- interstitial Sb in organosilicate glass (SiCOH) with a CH3/Si ratio of 2/3, q = +2, midgap Fermi level, mean over the most stable site in each supercell: HSE06 on r2SCAN geometries (remark: not checked against measurements; the glass is a bond-switching model) solution energy relative to a free Sb atom 2.71 eV
- gaseous Si(CH2tBu)F3, name: trifluoro(neopentyl)silane: PBE0-D3(BJ)//ωB97X-D3(BJ) (remark: not checked against measurements) vertical ionization energy 10.95 eV, adiabatic IE to a weakly bound cationic complex of fragments 9.73 eV
- hydroxyl-covered wurtzite-type ZnO(0001) bearing 5.6 bridge-bonded OH groups per square nanometer, C atom (in C2H5O3Zn; bonded to 2 H, C and Zn) of the adsorbed product of the step O-ZnEt* + O3 → O-Zn(CH2CH2-OOOH)* (earlier: ZnEt2 binds at O-H and loses Et as C2H6), adsorbed at a surface density of 0.92 × 10¹⁴ per cm²: HSE06 ΔSCF on r2SCAN+rVV10 geometries (remark: its lab check passed, but had no case like this; the slab has an unscreened polarization field; the slab's own field lowers the top's lines by roughly 0.2 eV against the substrate's; the product may have lower forms) C 1s XPS peak position on a binding-energy scale zeroed at the adsorbate-free surface's vacuum level and calibrated with one measured line 287.37 eV
- Ir(C₂H₄)₂(acac)* on Ir(111), acac: acetylacetonate: rev-vdW-DF2 ΔE_ZPE,ads -0.02 eV, sum of net atomic Bader charges over the adsorbate -0.01 e, Δφ on adsorption at 1.61 nm² per adsorbate -1.16 eV, upper end of the adsorbate's harmonic vibrational spectrum 3115 cm⁻¹